wurtzite GaN (P63mc), Au on Ga's site, charge 0, spin 1, about Cs symmetry, nucleus: Ga with 4 N at 1.93 to 1.95 Å, 3.32 Å from the atom with the most spin, mean of 2 alike by hybrid DFT (HSE06) (remark: the ground state is unsure; the sign means little, as η is near 1) -> ⁶⁹Ga quadrupolar coupling constant CQ 5.43 MHz, η 0.96
monoclinic Ga2O3, Mo-for-Ga substitution, charge +2, spin 1/2, on the Ga site with 6 O at a mean 2.00 Å, about Cs symmetry, nucleus: Ga with 4 O at 1.81 to 1.94 Å, 3.38 Å from the atom with the most spin by DD-PBE0 on HSE06 geometries -> ⁶⁹Ga quadrupolar coupling constant CQ 33.5 MHz, spin density integrated over the atom's Voronoi cell 0.000 electrons
2H-AlN, Al vacancy defect adjacent to a Ga-for-Al substitution, charge -1, spin 1, about C1 symmetry, nucleus: Ga with 4 N at 1.91 to 1.95 Å, part of the defect, 3.78 Å from the atom with the most spin by hybrid DFT (HSE06) -> ⁶⁹Ga quadrupolar coupling constant CQ -11.0 MHz, η 0.69, spin density integrated over the atom's Voronoi cell -0.002 electrons, atomic s spin population ρs (PAW sphere) -0.005 electrons, spin-up minus spin-down p occupation in the atom's PAW sphere -0.010 electrons, d-orbital spin population in the atom's PAW sphere 0.010 electrons
alpha-quartz SiO2 (P3221), As on Si's site next to Ga on Si's site, charge -1, spin 1/2, about C1 symmetry, nucleus: Ga with 4 O at 1.80 to 1.82 Å, part of the defect, 3.25 Å from the atom with the most spin by PBEsol on HSE06 geometries (remark: this charge is never the stable one) -> ⁶⁹Ga quadrupolar coupling constant CQ 7.05 MHz, spin density integrated over the atom's Voronoi cell 0.008 electrons
InGaZnO4 (#10), interstitial F adjacent to a Li-for-Zn substitution, Ga and Zn ordered in rows, charge -1, spin 1/2, about C1 symmetry, nucleus: Ga with 1 F at 1.87 Å and 5 O at 1.90 to 2.14 Å, 2.14 Å from the atom with the most spin by r2SCAN on HSE06 geometries -> ⁶⁹Ga quadrupolar coupling constant CQ -24.3 MHz, spin density integrated over the atom's Voronoi cell -0.004 electrons